Calculated properties

diffusion of the interstitial O along the coincidence interface of tetragonal WSi2(110) with Ti-terminated TiN(111), domain-matched at 4:9 surface unit cells, 0.2° twist, TiN carrying strains of 1.2% and 0.4% / RPBE (remark: the same calculation in r2SCAN missed its lab check; an idealized interface) / segregation energy referenced to the identical defect in bulk WSi2 (negative values favor segregation): -3.59 eV